DFT results

At the PBEsol level, the neutral Hf vacancy in HfRh2Zn [P4/mmm] (32-atom cell) shows a DOS within ~0.4 eV of EF of 0.321 states/eV per atom.

According to MS1, the (100) surface of K2HgSnSe4 [I-42m] (12.0 Å film) (remark: doubtful: it includes the strain energy of another functional's geometry) has an E_surf of 0.17 J/m^2.

At the MS0 level, a (10-10)-oriented C14 NbCr2 surface (12.6 Å film) shows a DOS within ~0.2 eV of EF of 0.974 states/eV per atom.

At the HSE06 level, a (001)-oriented ScZnSn surface [Pnma] (12.3 Å film) shows an E_vac − EF of 4.29 eV.

According to PBEsol, a (001)-oriented LaIrGe surface [P213] (6.5 Å film) has an E_surf of 1.32 J/m^2.

According to PET-OMAD-S (machine-learned potential), In3Al2BAs6 [Cm] has a Hill shear modulus of 31.50 GPa, a Young's modulus (Voigt–Reuss–Hill average) of 81.16 GPa, a maximum phonon frequency at Γ (simulation cell) of 554.9 1/cm, a Voigt-Reuss-Hill Poisson ratio ν_VRH of 0.288, an estimated Vickers hardness (empirical correlation) of 4.756 GPa and a speed of sound (longitudinal, polycrystalline) of 4.594 km/s.

At the PBEsol level, Zr4Sn [Imma] shows a ΔEf of -0.27 eV atom⁻¹.

According to r²SCAN, a neutral N-on-C antisite defect in Ta4CN [C2/m] (36-atom cell) has a DOS within ~0.4 eV of EF of 0.383 states/eV per atom.

At the vdW-DF3-opt2 level, Sc2AgGa2 [P4/mbm] (remark: doubtful: it includes the strain energy of another functional's geometry) shows a ΔEf of -0.55 eV atom⁻¹.

According to r²SCAN, a neutral Ca self-interstitial in CaIn2SnO6 [R3] (30-atom cell, from the pure elements) has an E_f of 0.52 eV.

According to r2SCAN+SOC, a (001)-oriented Ca4Ir surface [I41/amd] (6.1 Å film) has a DOS within ~0.4 eV of EF of 0.654 states/eV per atom.

At the HSE06 level, the (10-10) surface of ZrCuAl [P-62m] (17.0 Å film) shows an E_vac − EF of 3.47 eV.

At the r²SCAN level, the neutral H interstitial in RbMnO6I [P312] (27-atom cell) shows a maximum atomic displacement in the host lattice of 0.220 angstrom.

At the SOGGA11 level, TiNbCo8Cu2 [Cm] shows a DOS within ~0.4 eV of EF of 1.494 states/eV per atom, a spin polarization near EF of -34.55 % and a maximum local spin moment of 1.211 μ_B.

At the vdW-DF-C09 level, a (100)-oriented AgAl surface [C2/m] (8.2 Å film) shows a calculated energy band gap of 0.00 eV.

At the r²SCAN level, a (010) film of PbS2 (about 10 Å thick, with Ge for the outermost Pb) shows an E_vac − E_CBM of 4.37 eV.

At the r²SCAN level, a neutral Pt-on-Co antisite defect in FeCo2PtNi4 [P4mm] (32-atom cell, from the pure elements) shows an E_f of -0.17 eV.

According to PBEsol+DMFT, a (110)-oriented Fe3AlSi2 surface [P4/mmm] (3.9 Å film) has a largest screened d-shell local moment in the paramagnetic phase of 1.394 μ_B, a largest unscreened (instantaneous) d-shell local moment of 2.087 μ_B and a m*/m_band of 3.045.

At the r2SCAN+D3(BJ)+SOC level, Bi2Sb2S3Te3 [Pm] shows a mean atomic volume of 30.2 Å^3/atom.

At the r²SCAN level, Mo3VSe8 [P-6m2] shows a DOS within ~0.4 eV of EF of 0.116 states/eV per atom, a spin polarization near EF of -18.65 % and a maximum local spin moment of 1.095 μ_B.

According to r²SCAN, Ga replacing Al in Hf2PtAl2 [P4/mbm] (1 in 16) has a cell parameter a of 6.432 angstrom, a unit-cell parameter c of 4.280 angstrom, an average distance from the impurity site to the 9 nearest atoms of 2.737 angstrom and a ΔV_atom/V_atom of -0.140 %.

At the r²SCAN level, YMn2Pd9 [P4/mmm] (remark: not the ground state) shows a cell parameter a of 3.988 angstrom and a unit-cell parameter c of 11.80 angstrom.

At the r²SCAN level, Nb substituting for Hf in Hf4Co7Ge6 [Im-3m] (1 in 8) (remark: doubtful: the cells may be in different spin or electronic states, so their differences needn't come from the stated change) shows a DOS within ~0.4 eV of EF of 0.462 states/eV per atom.

According to PBEsol, a (110)-oriented Pb6S5 surface [C2/m] (17.6 Å film) has a DOS within ~0.2 eV of EF of 0.273 states/eV per atom.